- low-density amorphous InGaZnO4 (5.53 g/cm³), O atom (bonded to 2 In and 1 Zn; 3.93 Å from the defect) at an O vacancy holding one H (charge -1; as H on metal; the missing O was bonded to 2 In and 1 Zn; nearest metals In at 2.0 Å, In at 2.1 Å, Zn at 2.7 Å, Zn at 3.5 Å and In at 3.6 Å): r2SCAN (remark: such values missed their lab check; a learned potential made the glass; it may ionize in a larger cell; metals trap two of the electrons, and in HSE06 such forms are almost never as stable as charge +1) ¹⁷O C_Q 4.76 MHz, asymmetry parameter of the nuclear quadrupole interaction 0.51